DFT results

zinc-blende SiGe in F-43m, vacancy of Si, an ordered alloy, charge -3, spin 1/2, about C2v symmetry, nucleus: Ge with 4 Si at 2.41 to 2.43 Å, 4.18 Å from the atom with the most spin, mean of 2 alike | r2SCAN on HSE06 geometries | site spin magnetisation (Voronoi-cell integration): 0.029 electrons
low-density non-crystalline InGaZnO$_{4}$ (mass density 5.24 g/cm³), O atom (bonded to 2 In and 2 Zn; 3.76 Å from the defect) at interstitial H (charge +1; as a hydroxyl; nearest metals Zn at 2.5 Å, Zn at 2.6 Å, Zn at 2.6 Å, In at 2.7 Å and In at 3.2 Å) | LAK on r2SCAN geometries (remark: such values missed their lab check; a learned potential made the glass; includes a lasting rearrangement of the glass) | oxygen-17 quadrupolar coupling C_Q: 2.43 MHz
5-layer stack of MoS2 in AbA CaC BcB CbC BcB stacking, sites lettered from the bottom, anions in capitals | r2SCAN+rVV10 (remark: not checked against measurements) | ΔV (electrostatic potential averaged over atomic sites, layer 2 − layer 1, counted from the bottom): 62.9 mV | charge transfer (CT) in electrons from lower layer 1 to upper layer 2: -1.80 ×10¹² cm⁻² | ΔV (electrostatic potential averaged over atomic sites, layer 3 − layer 2, counted from the bottom): 55.8 mV | charge transfer (CT) in electrons from lower layer 2 to upper layer 3: -1.77 ×10¹² cm⁻² | ΔV (electrostatic potential averaged over atomic sites, layer 4 − layer 3, counted from the bottom): -0.5 mV | charge transfer (CT) in electrons from lower layer 3 to upper layer 4: 0.03 ×10¹² cm⁻²
hydroxylated monoclinic ZrO2(-111), with 4.5 bridging OH per nm², reaction O-H* + HfCp2Cl2 → O-Hf(C5H5)Cl2* + CpH (HfCp2Cl2 = dichlorobis(cyclopentadienyl)hafnium), 1.33 nm² cell | rev-vdW-DF2//r2SCAN+rVV10 (remark: r2SCAN+rVV10 missed its lab check on barriers; a higher saddle may lie on the way; a lower path may exist; includes a rearrangement of the surface; other bonds change too) | activation barrier relative to the adsorbed state: 1.18 eV
(0001)-oriented AlN (uppermost Al sites ¾ NH$_{2}$, ¼ NH$_{3}$) with N-bound MoF$_{5}$ left by HF elimination between MoF$_{6}$ and a surface N-H group, H2 adsorbed, 1.00 nm² cell | r2SCAN+rVV10 (remark: not checked against measurements; the polar slab has an unscreened field; the precursor's own reaction is doubtful; the reference surface relaxed to a lower form) | adsorption energy for molecular (undissociated) adsorption, negative if favorable: -0.09 eV
cubic InP in F$\bar{4}$3m, As on the In site | r2SCAN+rVV10 with HSE06 band edges | maximum stable charge state, q$_{max}$: 2 e | lowest stable charge state q: 0.00 e
gas-phase reaction Si(CH3)3(NHSi(CH3)3) + SiF(OH)(OSiH3)2 → Si(CH3)3(OSiF(OSiH3)2) + Si(CH3)3(NH2), second reactant: a molecular model of a silanol beside a fluoride; surface modeled: silica | ωB97M-V//ωB97X-D3(BJ) | Eckart tunneling correction factor for the highest transition state at 100 °C: 1 | Eckart tunneling correction factor for the highest transition state at 200 °C: 1 | Eckart tunneling correction factor for the highest transition state at 300 °C: 1 | Eckart tunneling correction factor for the highest transition state at 400 °C: 1
a-SiO$_{2}$ slab with 4.1 surface OH per nm², reaction C3H9Si* + NH3 → C3H11NSi + H* at a full inhibitor layer of (dimethylamino)trimethylsilane (bound by SiMe3(NMe2) + H* → SiC3H9* + C2H7N; 2.8 per nm²), 1.45 nm² cell, gas at 10 Pa | transition-state theory on rev-vdW-DF2//r2SCAN+rVV10 (remark: r2SCAN+rVV10 missed its lab check on layers' densities and losses; one patch of a glass that a learned potential made; the loss may only thin the layer; the slab has a lower form) | log10 of the net rate per site in s⁻¹ at 150 °C, ignoring competing reactions: -11.5 | log10 of the net rate per site in s⁻¹ at 250 °C, ignoring competing reactions: -9.3 | log10 of the net rate per site in s⁻¹ at 350 °C, ignoring competing reactions: -7.8 | log10 of the net rate per site in s⁻¹ at 450 °C, ignoring competing reactions: -6.7
Mo in Im$\bar{3}$m, in shear on (123) along [-1-11], other stresses relaxed | GGA-PBEsol | Cauchy shear stress at 1.4% shear strain: 1.97 GPa | Cauchy shear stress at 3.5% shear strain: 4.85 GPa | Cauchy shear stress at 7% shear strain: 9.17 GPa | Cauchy shear stress at 10.5% shear strain: 12.9 GPa | Cauchy shear stress at 14% shear strain: 15.3 GPa | Cauchy shear stress at 17.5% shear strain: 16.3 GPa
beta-Si$_{3}$N$_{4}$, defect pair of P on the Si site and H in an interstitial position, charge +1, spin 1/2, about C1 symmetry, nucleus: P with 4 N at 1.65 to 1.66 Å, part of the defect, 3.11 Å from the atom with the most spin | HSE (remark: this charge is never the stable one; the isotropic part lacks core polarization) | weakest principal phosphorus-31 hyperfine coupling: 0.19 MHz | ³¹P A-tensor principal component of second-largest magnitude: 0.41 MHz | strongest principal phosphorus-31 hyperfine coupling: 4.97 MHz
polar orthorhombic (Pca21) ZrO2 with Se on 1.56% of the anion sites, stress-free, Zr32O63Se cell | r2SCAN+rVV10 (remark: not checked against measurements) | B$_{H}$: 203 GPa | Hill-averaged shear modulus: 103 GPa
germanium dangling bond with two Si back-bonds and one Ge back-bond near the SiO$_{2}$/Si$_{0.5}$Ge$_{0.5}$(001) interface, Si$_{0.5}$Ge$_{0.5}$ relaxed, 0.9 Å into the Si0.5Ge0.5 from interface 1, total charge 0, reaction: Ge• + H2O → Ge-OH + H | LC-ωPBE (remark: one path at one site in one model; the released atom ends up bonded, not free; the products have a lower arrangement; not checked against measurements) | FS energy referenced to the separated reactants, neutral dangling bond and gas-phase H$_{2}$O: 0.71 eV